Simulation summary

Crystal, Space group, System, Method, Remark, Result
AuSc2Mg, P4/mmm, "neutral V_Sc center, 32-atom supercell", HSE06, -, density of states within about 0.4 eV of the Fermi energy 0.481 states/eV per atom
Ni4Ti4Ge3Si, Pm, "Zn_Ni center (site 1 of 4), on 1 of 8 sublattice sites", HISS, -, density of states within about 0.4 eV of the Fermi energy 0.354 states/eV per atom
Al3Ni2Co, P4/mmm, -, PBEsol, -, density of states within about 0.4 eV of the Fermi energy 0.491 states/eV per atom; spin polarisation in the vicinity of the Fermi level 5.70 %; maximum atom-resolved spin moment 0.316 μ_B
Mg2Si, Pnma, "Ca substituting for Mg (13-fold site), 1 in 32", LDA, -, density of states within about 0.4 eV of the Fermi energy 0.214 states/eV per atom
Ga2AgAu4La, R-3m, "Li_Ag center, on 1 of 4 sublattice sites", HSE06, doubtful, density of states within about 0.4 eV of the Fermi energy 0.294 states/eV per atom
Y2FeIr4P3, P-4m2, "Cr substituting for Fe, 1 in 4", PBEsol, doubtful, density of states within about 0.4 eV of the Fermi energy 0.386 states/eV per atom; spin polarisation in the vicinity of the Fermi level -3.25 %; total spin magnetic moment of the cell 4.981 μ_B; maximum atom-resolved spin moment 2.218 μ_B
Ni4Fe2AlMgC2, I4/mmm, -, PBEsol, -, density of states within about 0.4 eV of the Fermi energy 0.568 states/eV per atom; Hill-averaged shear modulus GH 110.3 GPa; VRH-averaged elastic modulus E 283.8 GPa; highest Γ-point phonon frequency of the simulation cell 854.2 1/cm; ΔE_mix vs. P4/mmm MgFeNi2C and P4/mmm AlFeNi2C -9.986 meV/atom; Poisson's ratio from the Hill-averaged bulk and shear moduli 0.287
RuSn2, I4/mcm, -, PBEsol, -, density of states within about 0.4 eV of the Fermi energy 0.682 states/eV per atom
ZnY3N (100), Cmcm, slab thickness = 3.5 Å, PBEsol, -, density of states within about 0.4 eV of the Fermi energy 0.933 states/eV per atom
GaSiTe4, I-4, "Br_Te center, on 1 of 20 sublattice sites", HSE06, -, density of states within about 0.4 eV of the Fermi energy 0.525 states/eV per atom
Au3Ag2In, Pmmn, -, r2SCAN, -, density of states within about 0.4 eV of the Fermi energy 0.257 states/eV per atom
ZrHf5C4N2, P3m1, "Cl_C center (site 1 of 4), on 1 of 16 sublattice sites", LDA, -, density of states within about 0.4 eV of the Fermi energy 0.202 states/eV per atom
Y3AuZn2, P-3m1, -, HSE06, -, density of states within about 0.4 eV of the Fermi energy 0.545 states/eV per atom
FeTa2B2, P4/mbm, -, r2SCAN, -, density of states within about 0.4 eV of the Fermi energy 0.346 states/eV per atom; spin polarisation in the vicinity of the Fermi level 24.66 %; maximum atom-resolved spin moment 1.990 μ_B
Al7Ni4Pt3, P4/mmm, "Ga_Al center (site 4 of 4), 7.14% Ga-doped", r²SCAN+rVV10, -, density of states within about 0.4 eV of the Fermi energy 0.378 states/eV per atom
Al4CuCo2Ru, R-3m, -, HSEsol, -, density of states within about 0.4 eV of the Fermi energy 0.460 states/eV per atom
RuVNb4, P4/mmm, -, r2SCAN, -, density of states within about 0.4 eV of the Fermi energy 0.891 states/eV per atom
SrAuO2, R-3m, -, r2SCAN, -, density of states within about 0.4 eV of the Fermi energy 1.140 states/eV per atom
AlMo14W, P4/mmm, "neutral O_i center, 32-atom supercell", HSE12, -, density of states within about 0.4 eV of the Fermi energy 0.378 states/eV per atom
IrRhIn2, Fm-3m, -, LDA, -, density of states within about 0.4 eV of the Fermi energy 0.521 states/eV per atom
Nb7C3N4, P-6m2, -, WC, -, density of states within about 0.4 eV of the Fermi energy 0.465 states/eV per atom
Nb2Y5O12, C2/m, -, r2SCAN, -, density of states within about 0.4 eV of the Fermi energy 0.081 states/eV per atom
Ba2AlTe4, P21/m, "Br substituting for Te (site 1 of 3), 1 in 16", HSE06, doubtful, density of states within about 0.4 eV of the Fermi energy 0.111 states/eV per atom
La2Pt4Ga3Al, P-4m2, "Ba substituting for La, 1 in 8", PBEsol, -, density of states within about 0.4 eV of the Fermi energy 0.666 states/eV per atom